{"formula": "Mg2Hf3Zr2O12", "sg": "P-1", "xc": "r2SCAN", "volume [Å^3/atom]": 12}
{"formula": "trigonal CaAl₂C₂", "sg": "P-3m1", "xc": "r2SCAN", "volume [Å^3/atom]": 13}
{"formula": "orthorhombic In₂AlN₃", "sg": "Imm2", "xc": "r2SCAN", "volume [Å^3/atom]": 14}
{"formula": "orthorhombic Ti₃Al₆Ge", "sg": "Cmmm", "xc": "PBEsol", "volume [Å^3/atom]": 16}